{"compound": "gaseous IrCl(CO)⁺", "system": "cation of: carbonylchloroiridium", "method": "ωB97M-V//ωB97X-D3(BJ)", "multiplicity of the electronic ground state": 2}
{"compound": "gaseous CH3CHSH", "method": "ωB97M-V//ωB97X-D3(BJ)", "ground-state spin multiplicity (2S+1)": 2}
{"compound": "gaseous W(CO)5(thf)", "system": "thf: tetrahydrofuran", "method": "ωB97M-V//PBE0-D3(BJ)", "ground-state spin multiplicity (2S+1)": 1}
{"compound": "gaseous ReOCl⁻", "system": "anion of: chlorooxorhenium", "method": "ωB97M-V//ωB97X-D3(BJ)", "multiplicity of the electronic ground state": 2}
{"compound": "gaseous OCH2CF3⁻", "system": "anion of: 2,2,2-trifluoroethoxyl radical", "method": "ωB97M-V//ωB97X-D3(BJ)", "multiplicity of the electronic ground state": 1}
{"compound": "gaseous OsBr3", "system": "name: osmium tribromide", "method": "ωB97M-V//ωB97X-D3(BJ)", "multiplicity of the electronic ground state": 4}
{"compound": "gaseous InMe(CF3)⁻", "system": "anion of: methyl(trifluoromethyl)indium", "method": "ωB97M-V//ωB97X-D3(BJ)", "multiplicity of the electronic ground state": 1}
{"compound": "gaseous Ta(NMe2)4⁺", "system": "cation of: tetrakis(dimethylamido)tantalum", "method": "ωB97M-V//ωB97X-D3(BJ)", "multiplicity of the electronic ground state": 1}
{"compound": "gaseous Nb(NtBu)⁻", "system": "anion of: (tert-butylimido)niobium", "method": "ωB97M-V//ωB97X-D3(BJ)", "multiplicity of the electronic ground state": 3}
{"compound": "gaseous Rh(OH)2⁺", "system": "cation of: dihydroxorhodium", "method": "ωB97M-V//ωB97X-D3(BJ)", "remark": "a ground state's spin is unsure", "multiplicity of the electronic ground state": 1}
{"compound": "gaseous As2", "system": "name: diarsenic", "method": "ωB97M-V//ωB97X-D3(BJ)", "multiplicity of the electronic ground state": 1}
{"compound": "gaseous Ta(OMe)4⁻", "system": "anion of: tetramethoxotantalum", "method": "ωB97M-V//ωB97X-D3(BJ)", "multiplicity of the electronic ground state": 1}
{"compound": "gaseous FeS2⁺", "system": "rearranged, cation of: iron disulfide", "method": "ωB97M-V//ωB97X-D3(BJ)", "remark": "spin-contaminated", "multiplicity of the electronic ground state": 4}
{"compound": "gaseous GeH(NH2)", "system": "name: amidohydridogermanium", "method": "ωB97M-V//ωB97X-D3(BJ)", "multiplicity of the electronic ground state": 1}
{"compound": "gaseous Bi(OtBu)⁻", "system": "anion of: (tert-butoxo)bismuth", "method": "ωB97M-V//ωB97X-D3(BJ)", "multiplicity of the electronic ground state": 2}
{"compound": "gaseous VF3⁻", "system": "anion of: vanadium trifluoride", "method": "ωB97M-V//ωB97X-D3(BJ)", "multiplicity of the electronic ground state": 4}
{"compound": "gaseous SnMeF", "system": "name: fluoro(methyl)tin", "method": "ωB97M-V//ωB97X-D3(BJ)", "multiplicity of the electronic ground state": 1}
{"compound": "gaseous FeOCl⁻", "system": "anion of: chlorooxoiron", "method": "ωB97M-V//ωB97X-D3(BJ)", "multiplicity of the electronic ground state": 5}
{"compound": "gaseous Ti(OtBu)", "system": "name: (tert-butoxo)titanium", "method": "ωB97M-V//ωB97X-D3(BJ)", "remark": "a ground state's spin is unsure", "multiplicity of the electronic ground state": 2}
{"compound": "gaseous Co(allyl)(CO)", "system": "name: (allyl)(carbonyl)cobalt", "method": "ωB97M-V//ωB97X-D3(BJ)", "multiplicity of the electronic ground state": 3}
{"compound": "gaseous RuO2(SiH3O)2", "method": "ωB97M-V//ωB97X-D3(BJ)", "ground-state spin multiplicity (2S+1)": 1}
{"compound": "gaseous MoF3", "system": "name: molybdenum trifluoride", "method": "ωB97M-V//ωB97X-D3(BJ)", "multiplicity of the electronic ground state": 4}
{"compound": "gaseous RuFCl⁻", "system": "anion of: chlorofluororuthenium", "method": "ωB97M-V//ωB97X-D3(BJ)", "multiplicity of the electronic ground state": 4}
{"compound": "gaseous CoF4⁻", "system": "anion of: cobalt tetrafluoride", "method": "ωB97M-V//ωB97X-D3(BJ)", "multiplicity of the electronic ground state": 5}